1. PdPtSe2S2, two-dimensional crystal, +0.75% uniaxial strain along a shortest lattice vector: PBEsol lattice constant a 5.555 Å, lattice constant b 5.617 Å, mean distance to the nearest neighbour 2.282 Å, height between the outermost atoms 1.634 Å, shortest distance from Se to its first shell of neighbours 2.389 Å, longest distance from Se to its first shell of neighbours 2.417 Å